First-principles data

1. solid Zn(tmeda)ICl, molecular crystal, space group C2/c, Z = 4 in the primitive cell: r2SCAN-D4//rev-vdW-DF2 (remark: the same calculation in rev-vdW-DF2 missed its lab check on differences between like compounds) vibrationless sublimation energy Δ_subE at 0 K 122.8 kJ mol⁻¹, ΔH_subl at 298 K (est., static energy less 2RT) 117.8 kJ mol⁻¹, D4 London dispersion contribution to the sublimation energy (no vibrations) 49.2 kJ mol⁻¹
2. solid In(C9H15N2)(Me)2 (C9H15N2 has SMILES CC(C)(C)NCc1ccc[n-]1), molecular crystal, space group P21/c, 4 formula units per primitive cell, hypothetical packing copied from the Al analogue: r2SCAN-D4//rev-vdW-DF2 (remark: the same calculation in rev-vdW-DF2 missed its lab check on differences between like compounds; the real compound may be bridged, and far less volatile) vibrationless sublimation energy Δ_subE at 0 K 111.0 kJ mol⁻¹, ΔH_subl at 298 K (est., static energy less 2RT) 106.0 kJ mol⁻¹, D4 London dispersion contribution to the sublimation energy (no vibrations) 58.2 kJ mol⁻¹
3. solid Rh(acac)(C2H4)2, molecular crystal, space group Pnma, 4 formula units per primitive cell: PBE0-D4//rev-vdW-DF2 (remark: the same calculation in rev-vdW-DF2 missed its lab check on differences between like compounds) vibrationless sublimation energy Δ_subE at 0 K 97.1 kJ mol⁻¹, molar sublimation enthalpy Δ_subH_m(298 K) 92.1 kJ mol⁻¹, D4 London dispersion contribution to the sublimation energy (no vibrations) 102.0 kJ mol⁻¹
4. solid phase of BBr3, molecular crystal, space group P63/m, Z = 2 in the primitive cell: PBE0-D4//rev-vdW-DF2 (remark: the same calculation in rev-vdW-DF2 missed its lab check on differences between like compounds) vibrationless sublimation energy Δ_subE at 0 K 54.7 kJ mol⁻¹, molar sublimation enthalpy Δ_subH_m(298 K) 49.8 kJ mol⁻¹, D4 London dispersion contribution to the sublimation energy (no vibrations) 58.9 kJ mol⁻¹
5. crystalline Ti(C12H23P)2Cl4 (C12H23P SMILES: C1CCC(PC2CCCCC2)CC1), molecular crystal, space group P21/c, Z = 2 in the primitive cell: rev-vdW-DF2 (remark: this method missed its lab check on differences between like compounds; this functional's sublimation energies depend on the pseudopotentials) vibrationless sublimation energy Δ_subE at 0 K 212.6 kJ mol⁻¹, ΔH_subl at 298 K (est., static energy less 2RT) 207.6 kJ mol⁻¹, E(unrelaxed isolated molecule) − E(crystal per molecule) 219.9 kJ mol⁻¹, monomer relaxation energy E(optimized) − E(crystal geometry) -7.3 kJ mol⁻¹
6. solid phase of Ti(NO3)4, molecular crystal, space group P21/c, Z = 4 in the primitive cell: r2SCAN+rVV10//rev-vdW-DF2 (remark: the same calculation in rev-vdW-DF2 missed its lab check on differences between like compounds) vibrationless sublimation energy Δ_subE at 0 K 93.4 kJ mol⁻¹, molar sublimation enthalpy Δ_subH_m(298 K) 88.2 kJ mol⁻¹
7. the sublimation WSF4(s) → WSF4(g), chain structure, space group Pca21, 8 formula units per primitive cell: PBE0-D4//rev-vdW-DF2 (remark: the same calculation in rev-vdW-DF2 missed its lab check on differences between like compounds) vibrationless sublimation energy Δ_subE at 0 K 76.9 kJ mol⁻¹, molar sublimation enthalpy Δ_subH_m(298 K) 72.3 kJ mol⁻¹, D4 London dispersion contribution to the sublimation energy (no vibrations) 55.6 kJ mol⁻¹
8. solid Hf(C11H19NSi)Cl2 (C11H19NSi has SMILES CC(C)(C)[N-][Si](C)(C)c1ccc[cH-]1), molecular crystal (hypothetical), prototype: Ti analogue, space group: P-1, f.u. per primitive cell: 2, disorder: approximated by an ordered model: rev-vdW-DF2 (remark: this method missed its lab check on differences between like compounds; this functional's sublimation energies depend on the pseudopotentials) vibrationless sublimation energy Δ_subE at 0 K 106.3 kJ mol⁻¹, ΔH_subl at 298 K (est., static energy less 2RT) 101.3 kJ mol⁻¹, E(unrelaxed isolated molecule) − E(crystal per molecule) 109.9 kJ mol⁻¹, monomer relaxation energy E(optimized) − E(crystal geometry) -3.6 kJ mol⁻¹
9. solid Zr(C9H20N3)2Cl2 (C9H20N3 has SMILES CCN=C([N-]C(C)(C)C)N(C)C), molecular crystal, P21/c, Z = 4 (primitive cell), ordered model of the disordered structure: rev-vdW-DF2 (remark: this method missed its lab check on differences between like compounds; this functional's sublimation energies depend on the pseudopotentials) vibrationless sublimation energy Δ_subE at 0 K 161.3 kJ mol⁻¹, ΔH_subl at 298 K (est., static energy less 2RT) 156.3 kJ mol⁻¹, E(unrelaxed isolated molecule) − E(crystal per molecule) 171.8 kJ mol⁻¹, monomer relaxation energy E(optimized) − E(crystal geometry) -10.5 kJ mol⁻¹
10. solid Al(iPr-amd)3, molecular crystal, space group R3, 1 formula unit per primitive cell, hypothetical packing copied from the In analogue, an ordered model of a disordered crystal: PBE0-D4//rev-vdW-DF2 (remark: the same calculation in rev-vdW-DF2 missed its lab check on differences between like compounds) vibrationless sublimation energy Δ_subE at 0 K 113.7 kJ mol⁻¹, molar sublimation enthalpy Δ_subH_m(298 K) 110.3 kJ mol⁻¹, D4 London dispersion contribution to the sublimation energy (no vibrations) 143.2 kJ mol⁻¹
11. sublimation 1/2 Ir2(C3H3N2)2(CO)4(s) → IrC5H3N2O2(g) (C3H3N2 has SMILES c1cn[n-]c1), molecular crystal, space group Pnma, 4 formula units per primitive cell, hypothetical packing copied from the Rh analogue: PBE0-D4//rev-vdW-DF2 (remark: the same calculation in rev-vdW-DF2 missed its lab check on differences between like compounds) vibrationless sublimation energy Δ_subE at 0 K 202.3 kJ mol⁻¹, ΔH_subl at 298 K (est., static energy less 2RT) 197.3 kJ mol⁻¹
12. sublimation Cu2(C10H21N2O)2(s) → Cu2(C10H21N2O)2(g) (C10H21N2O has SMILES CC(C)N=C([N-]C(C)C)OC(C)C), molecular crystal, P21/c, Z = 4 (primitive cell), ordered model of the disordered structure: rev-vdW-DF2 (remark: this method missed its lab check on differences between like compounds; this functional's sublimation energies depend on the pseudopotentials) vibrationless sublimation energy Δ_subE at 0 K 146.4 kJ mol⁻¹, ΔH_subl at 298 K (est., static energy less 2RT) 141.4 kJ mol⁻¹, E(unrelaxed isolated molecule) − E(crystal per molecule) 159.3 kJ mol⁻¹, monomer relaxation energy E(optimized) − E(crystal geometry) -12.9 kJ mol⁻¹